First-principles data

According to DFT (r2SCAN), Cu migration by the vacancy mechanism in TiSi (Pnma) (on Si's site, paired with a vacancy of Si, axes b < c < a) has a Bader charge on Cu in the most stable configuration of -1.20 e, a μ(Cu) in the lowest-energy state of 0 Bohr magnetons, a ΔV_rel (ground state) of -2.3 Å3, a minimum Cu-Si distance in the ground state of 2.30 Å and a minimum Cu-Ti distance in the ground state of 2.59 Å.
According to DFT (r2SCAN), (100) cleavage with Cu replacing Mo atoms at the fracture plane in Mo (Im-3m) (2.52 Cu per nm² or 1 per 4 primitive cells of the plane, neutral cell, cut between atomic planes 1.58 Å apart, with Cu in the crystal before cleaving) (remark: r2SCAN probably overstates the clean faces' magnetism) has a Bader charge on Cu of -0.39 e, a shortest Cu-Mo interatomic distance of 2.743 Å and an elongation along the sheet normal of -0.05 Å.
According to DFT (r2SCAN), Cl on O's site next to Zn on Cu's site in Cu2O (Pn-3m) (charge 0) has a q_Bader(Cu) averaged over 2 atoms 3.7 Å from the defect center of 0.54 e, a Bader charge of one Cu atom 3.9 Å from the defect center of 0.57 e, a q_Bader(Cu) averaged over 2 atoms 4.0 Å from the defect center of 0.59 e, a Bader charge of one O atom 4.1 Å from the defect center of -1.10 e, a q_Bader(O) averaged over 2 atoms 4.2 Å from the defect center of -1.09 e and a Bader charge of one Cu atom 4.3 Å from the defect center of 0.54 e.
At the DFT (r2SCAN) level, (0001) cleavage with Cu replacing Ru atoms at the fracture plane in Ru (P6₃/mmc) (15.79 Cu per nm² or 1 per primitive cell of the plane, neutral cell, cut between atomic planes 2.13 Å apart, with Cu on the relaxed surface after cleaving) shows a Bader charge on Cu of 0.00 e, a shortest Cu-Ru interatomic distance of 2.605 Å and a z(Cu) − z(topmost host atom) of 2.09 Å.